First-principles data

formula  space group  functional  result
MgCaO2  R-3m  DFT-PBEsol  lattice constant a 3.184 Å; lattice constant c 15.61 Å; density 3.502 g/cm³; mean distance to the nearest neighbour 2.220 Å; shortest distance between two atoms 2.186 Å
Co2Ag  P-3m1  DFT-PBE  lattice constant a 2.661 Å; lattice constant c 6.528 Å